Calculated properties

Compound & Case & Method & Remark & Result \\
\hline
the gas-phase reaction Zr(N(CH3)2)3Cp → Zr(N(CH3)2)3 + Cp & - & optB88-vdW//PBE0-D3(BJ) & not checked against measurements & enthalpy of reaction at 298 K 383.1 kJ mol⁻¹ \\
bimolecular gas-phase exchange RhF$_{6}$ + SiH$_{2}$Cl$_{2}$ → RhClF$_{5}$ + SiH$_{2}$ClF & - & PBE0-D3(BJ)//ωB97X-D3(BJ) & not checked against measurements & ΔH$_{rxn}$ at 298 K -76.8 kJ mol⁻¹ \\
gas-phase reaction Ir(Me-amd)(CO)2 → Ir(Me-amd)(CO) + CO & Me-amd: N,N'-dimethylacetamidinate & rev-vdW-DF2//PBE0-D3(BJ) & not checked against measurements & enthalpy of reaction at 298 K 286.3 kJ mol⁻¹ \\
reaction GeCl$_{4}$(g) + SiH$_{2}$Cl$_{2}$(g) → GeCl$_{3}$SiHCl$_{2}$(g) + HCl(g) & - & PBE0-D3(BJ)//ωB97X-D3(BJ) & not checked against measurements & ΔH$_{rxn}$ at 298 K 36.5 kJ mol⁻¹ \\
gas-phase reaction Al(C2H5)Cl2 → Al(C2H5)Cl + Cl & - & optB88-vdW//PBE0-D3(BJ) & not checked against measurements & enthalpy of reaction at 298 K 473.2 kJ mol⁻¹ \\
gas-phase reaction BH2(NMe2) → BH3 + MeN=CH2 & - & PBE0-D3(BJ) & not checked against measurements & enthalpy of reaction at 298 K 274.0 kJ mol⁻¹; reaction entropy change at 298 K, 1 bar 159 J/(mol K) \\
gas-phase ligand exchange CoCp2 + AlH3 → CoHCp + AlH2Cp & - & PBE0-D3(BJ)//ωB97X-D3(BJ) & not checked against measurements & ΔH$_{rxn}$ at 298 K 64.1 kJ mol⁻¹ \\
gas-phase reaction TiF3 → TiF2 + F & - & ωB97M(2)//PBE0-D3(BJ) & - & enthalpy of reaction at 298 K 616.6 kJ mol⁻¹ \\
reaction WF$_{6}$(g) + SiH$_{2}$Cl$_{2}$(g) → W(SiHCl$_{2}$)F$_{5}$(g) + HF(g) & - & PW6B95-D3(BJ)//ωB97X-D3(BJ) & not checked against measurements & ΔH$_{rxn}$ at 298 K 151.1 kJ mol⁻¹ \\
vapor-phase conversion of WCl$_{6}$ and SiH$_{3}$ into WCl$_{5}$ and SiH$_{3}$Cl by an abstraction mechanism & - & PW6B95-D3(BJ)//ωB97X-D3(BJ) & the same calculation in ωB97M-V missed its lab check on transition metals' reaction enthalpies; strong spin-orbit coupling is left out & ΔH$_{rxn}$ at 298 K -233.9 kJ mol⁻¹ \\
the gas-phase abstraction Ir(MeCp)(cod) + H → Ir(cyclo[CH2CH2CHCHCH2CHCHCH])(MeCp) + H2 & cod: 1,5-cyclooctadiene & PW6B95-D3(BJ)//ωB97X-D3(BJ) & the same calculation in ωB97M-V missed its lab check on transition metals' reaction enthalpies & ΔH$_{rxn}$ at 298 K -55.9 kJ mol⁻¹ \\
gas-phase reaction Al(Me-amd)Cl2 → Al(CH3)Cl2 + CH3NCNCH3 & Me-amd: N,N'-dimethylacetamidinate & r2SCAN-D4//PBE0-D3(BJ) & not checked against measurements & enthalpy of reaction at 298 K 275.5 kJ mol⁻¹ \\
bimolecular gas-phase exchange TaBr$_{5}$ + AlI$_{3}$ → TaBr$_{4}$I + AlBrI$_{2}$ & - & CCSD(T)//ωB97X-D3(BJ) & not checked against measurements & ΔH$_{rxn}$ at 298 K -1.0 kJ mol⁻¹ \\
gas-phase oxidative addition Rh(C2H4)(acac) + SiH2Cl2 → Rh(SiH2Cl)(C2H4)(acac)Cl & acac: acetylacetonate & r2SCAN-D4//ωB97X-D3(BJ) & the same calculation in ωB97M-V missed its lab check on transition metals' reaction enthalpies; the bond is only partly broken in the product & ΔH$_{rxn}$ at 298 K -142.3 kJ mol⁻¹ \\
gas-phase reaction Al(dmap)(CH3)2 → Al(dmap)(CH3) + CH3 & dmap: 1-dimethylamino-2-propoxide & optB88-vdW//PBE0-D3(BJ) & not checked against measurements & enthalpy of reaction at 298 K 342.0 kJ mol⁻¹ \\
gas-phase abstraction CuI + H → Cu + HI & - & PW6B95-D3(BJ)//ωB97X-D3(BJ) & the same calculation in ωB97M-V missed its lab check on transition metals' reaction enthalpies & ΔH$_{rxn}$ at 298 K -27.9 kJ mol⁻¹ \\